Calculated properties

DFT (LDA) predicts that PdCuAg₃Au₃ (C2) (remark: doubtful: it includes the strain energy of another functional's geometry) has an energy of mixing from PdCuAu6 and PdCuAg6 in the I4/mmm structure of -33.33 meV/atom.